- rhombohedral gallium(II) sulfide (GaS) (R$\bar{3}$m, #166), substitutional chlorine on the sulfur site (Cl$_{S}$): r2SCAN+rVV10 with HSE06 band edges zero phonon line (hole capture at charge -1) 1.51 eV, relaxation energy (hole capture at charge -1) 0.67 eV, mean phonon energy (hole capture at charge -1) 20 meV, lower bound on the Huang Rhys factor (hole capture at charge -1) 33.1, classical barrier to nonradiative capture (hole capture at charge -1) 0.26 eV, emission peak if radiative (hole capture at charge -1) 0.84 eV
- beta-silicon nitride, complex formed by substitutional oxygen on the nitrogen site and a missing nitrogen atom (O$_{N}$–v$_{N}$): HSE metastable transition level above valence band (+2/+1) 2.30 eV, metastable transition level below conduction band (+2/+1) 3.48 eV, metastable transition level above valence band (+1/0) 1.70 eV, metastable transition level below conduction band (+1/0) 4.07 eV
- orthorhombic N$_4$Sr$_3$W (Pmn2$_1$, #31), native nitrogen interstitial (N$_{i}$): r2SCAN with HSE06 band edges emission width at 300 K (hole capture at charge -1) 0.59 eV
- tetragonal BiGa$_2$S$_4$ (P4/nnc, #126), missing sulfur atom (v$_{S}$), in the growth that favours it most: r2SCAN with HSE06 band edges formation energy with Fermi level at valence band top (charge +2) -0.84 eV, formation energy with Fermi level at valence band top (charge +1) 0.72 eV, formation energy with Fermi level at valence band top (charge 0) 1.83 eV, formation energy with Fermi level at valence band top (charge -1) 4.11 eV, formation energy with Fermi level at valence band top (charge -2) 6.36 eV